DFT (r2SCAN) predicts that Sc5CuZn4 (P4/mmm) has an elastic stiffness C11 of 128 GPa, an elastic stiffness C12 of 61.7 GPa, an elastic stiffness C13 of 65.7 GPa, an elastic stiffness C33 of 123 GPa, an elastic stiffness C44 of 70.3 GPa and an elastic stiffness C66 of 70.8 GPa.